Computed values

Crystal & Symmetry & Case & Method & Remark & Result \\
\hline
Pd$_{5}$Hf$_{3}$ & P4/mmm & - & MACE-MPA-0 (machine-learned potential) & - & bulk modulus 154 GPa \\
MnW$_{2}$Ti & F$\bar{4}$3m & Cr atom occupying a Mn lattice site, 1 out of 8 & GGA-PBEsol & - & density of states within about 0.4 eV of the Fermi level 0.675 states/eV per atom \\
TlTe & C2/c & Cd atom occupying a Tl lattice site, 1 out of 16 & HSE & - & substitution energy -0.34 eV \\
Al$_{2}$MgB$_{6}$ & P6/mmm & - & SevenNet-l3i5 (machine-learned potential) & - & volume 8.9 Å³ per atom \\
Au$_{3}$Co$_{2}$Hf$_{3}$ & P$\bar{6}$2m & (10$\bar{1}$0) slab, film 6.0 angstroms in thickness & vdW-DF-C09 & - & work function 3.67 eV \\
Sc$_{5}$Se$_{4}$ & I4/m & neutral Se vacancy, scandium-rich, 27 atoms/cell & LDA & doubtful: it includes the strain energy of another functional's geometry & formation energy 1.62 eV \\
MoW$_{4}$Si$_{10}$ & C2/m & - & MACE-MPA-0 (machine-learned potential) & - & shear modulus (Hill average) 196.4 GPa; Young's modulus (Hill average) 483.2 GPa; Poisson's ratio (Hill average) 0.230; longitudinal speed of sound in a polycrystal 7.842 km/s; transverse speed of sound in a polycrystal 4.644 km/s; elastic Debye temperature 642.9 K \\
Ca$_{4}$Sb$_{2}$S & I$\bar{4}$2d & neutral Sb vacancy, 28-atom supercell, elemental reference states & BLYP & doubtful: it includes the strain energy of another functional's geometry & formation energy 3.51 eV \\